Simulation summary

Within hybrid DFT (HSE06), yttrium replacing silicon (Y_Si) in 4H-silicon carbide (4H polytype, charge 0, spin 1/2, on the quasi-cubic site of Si, about Cs symmetry, nucleus: C with 4 Si at 1.91 to 1.95 Å and 1 Y at 2.91 Å, 3.2 Å from the atom with the most spin) is found to have a ¹³C isotropic hyperfine parameter a_iso of 1.71 MHz, a b(¹³C) (where A∥ = a + 2b) of 3.07 MHz, a net spin within the atom's Voronoi cell of 0.027 electrons, a PAW-sphere s spin population of the atom of 0.001 electrons and a l = 1 component of the spin population in the atom's PAW sphere of 0.016 electrons.